First-principles data

GaAl₅As₄Sb₂ (P1) / DFT (PBE) / formation energy per atom -0.35 eV per atom
TaHfSe₄ (P2/m) / PBE+D3(BJ) / formation energy per atom -1.04 eV per atom